ωB97M-V//ωB97X-D3(BJ) predicts that gaseous ScH(NMe2)2 (name: bis(dimethylamido)hydridoscandium) has an energy change of the cation on relaxation from the neutral geometry of -0.53 eV.
ωB97M-V//ωB97X-D3(BJ) predicts that gaseous VH(NHMe)3 (name: hydridotris(methylamido)vanadium) has an energy change of the cation on relaxation from the neutral geometry of -0.77 eV.